{"compound": "c-Si", "system": "Cr–In complex (Cr_i–In_Si), charge 0, spin 5/2, about C3v symmetry, nucleus: In with 4 Si at 2.45 to 2.60 Å and 1 Cr at 2.64 Å, part of the defect, 2.64 Å from the atom with the most spin", "method": "DFT-HSE06", "remark": "rough, as it's sensitive to the k-mesh; the isotropic part lacks core polarization", "A_iso(¹¹⁵In) [MHz]": -21.4, "axial hyperfine parameter b for indium-115 (with A∥ = a + 2b) [MHz]": -2.44}
{"compound": "bare, unpassivated (111) Cu2O", "system": "surface Cu atom (bonded to O, and to O of the adsorbate; 0.6 Å below the adsorbate-free surface's top heavy atom; one of 2 alike) beside reacted hexafluoroacetylacetone (enol) (split into C5HF6O2 (on Cu) and H (on O)), adsorption density 0.81 nm⁻²", "method": "r²SCAN+rVV10", "remark": "another termination may be more stable; the surface is metastable, as it has a lower form; includes a rearrangement of the slab; other products may be lower", "length of the Cu–O bond [Å]": 1.86, "surface–adsorbate Cu–O bond length [Å]": 1.89}